Computed values

AuGaTe₂ (space group Ibam), 2D form, 1 layer | SCAN | VBM depth below vacuum 5.4 eV
Mg2Cd3S3Se2 (space group R3m), (11-20) surface, 4.1 Å film | DFT-PBEsol | VBM depth below vacuum 6.0 eV
CdAlAsSe (space group R3m), (112̄0) face, 4.1 Å film | PBEsol+D3 | VBM depth below vacuum 5.6 eV
LaTaO₄ (lanthanum orthotantalate) (space group I4₁/a), (001) face, 11.5 Å film | DFT-PBEsol | VBM depth below vacuum 6.9 eV
Ba₂CuP₂O₈, (001) slab, about 13 Å thick, with Se for the outermost O | DFT-HSE06 | VBM depth below vacuum 6.5 eV
ordered Mg₀.₂Cd₀.₈Se (space group I4̄), (100) face, 9.6 Å film | DFT-HSE06 | VBM depth below vacuum 6.1 eV
PbAl2ZrO6 (space group P-3m1), (10-10) surface, 9.0 Å film | DFT-HSE06 | VBM depth below vacuum 5.7 eV
RaCd₂Sb₂ (space group P3̄m1), (101̄1) face, 11.1 Å film | DFT-r2SCAN | VBM depth below vacuum 3.8 eV
Mg₃SSe₂ (space group Immm), (100) face, 9.5 Å film | DFT-HSE06 | VBM depth below vacuum 5.4 eV
KCO₂H (space group Cmcm), (100) face, 8.8 Å film | DFT-r2SCAN | VBM depth below vacuum 7.1 eV
Cd2Zn3S4Se (space group Imm2), (010) surface, 7.9 Å film | HISS | VBM depth below vacuum 6.5 eV
YScN₂ (space group C2/m), (010) face, 9.9 Å film | DFT-r2SCAN | VBM depth below vacuum 3.2 eV
Hf₂RuPdBi₂ (space group I4̄2d), (010) face, 4.5 Å film | DFT-HSE06 | VBM depth below vacuum 4.2 eV
Ga3Al2N3P2 (space group R3m), (11-20) surface, 6.8 Å film | DFT-r2SCAN | VBM depth below vacuum 5.3 eV
CaTiSb₂ (space group R3m), (112̄0) face, 8.1 Å film | MGGAC | VBM depth below vacuum 4.0 eV
CuC₄N₂H₄Cl₂, cadmium substitutional on copper in a sheet, 1 in 4 | HSEsol | VBM depth below vacuum 6.8 eV
Ba₄Bi₂O (space group I4mm), (100) face, 5.2 Å film | DFT-HSE06 | VBM depth below vacuum 2.4 eV
HgTeCl (space group P1̄), 2D form, 3 layers | rVV10 | VBM depth below vacuum 5.6 eV
La₃Pd₂Si₂N₃ (space group I4/mmm), (100) face, 3.9 Å film | DFT-PBEsol | VBM depth below vacuum 2.0 eV
Sc2MoO6 (space group P42/mnm), (001) surface, 18.5 Å film | WC | VBM depth below vacuum 4.2 eV
LiGeBiTe3 (space group P3m1), (11-20) surface, 4.3 Å film | DFT (LDA) | VBM depth below vacuum 4.8 eV
Rb₂AgCl₇ (space group C2/m), (010) face, 13.7 Å film | DFT-HSE06 | VBM depth below vacuum 7.7 eV
Bi₂O₂Se (bismuth oxyselenide) (space group C2/c), (100) face, 4.1 Å film | BEEF-vdW | VBM depth below vacuum 4.8 eV; vs experimental value: Bi2O2Se (I4/mmm): ionisation energy 5.1 eV (n-type, valence band level)
4H-plumbous iodide, 2D form, 3 layers | HSE06@PBE | VBM depth below vacuum 6.7 eV
GeSi₂ (space group I4₁/amd), (100) face, 7.8 Å film, hydrogen-capped | DFT (LDA) | VBM depth below vacuum 4.5 eV
Mo₂N₃ (space group Cm), (010) face, 8.5 Å film | DFT-HSE06 | VBM depth below vacuum 4.4 eV
CuNiSbS3 (space group P212121), (010) surface, 7.4 Å film | vdW-DF2 | VBM depth below vacuum 5.6 eV
BaMgS₂ (space group Pmmn), (001) face, 9.4 Å film | mBEEF | VBM depth below vacuum 4.8 eV
MgSnSb₂ (space group I4̄2d), (110) face, 9.2 Å film | HISS | VBM depth below vacuum 5.4 eV
wolframite-type gallium orthotantalate, (001) face, 5.0 Å film | DFT-PBEsol | VBM depth below vacuum 7.0 eV
KLiZnTe₂ (space group C2/m), (100) face, 12.0 Å film | TASK | VBM depth below vacuum 4.3 eV
PtTeSe₄, 2D form | DFT-PBEsol | VBM depth below vacuum 5.2 eV